First-principles data

At the LDA+SOC level, P2RhRuSr (I-4m2) shows a density of states within about 0.2 eV of the Fermi energy of 0.357 states/eV per atom.

According to DFT-PBEsol, Cr2Ti3 (R-3m) (lattice fixed to that of Ti3Mo2) has a density of states within about 0.2 eV of the Fermi energy of 1.012 states/eV per atom.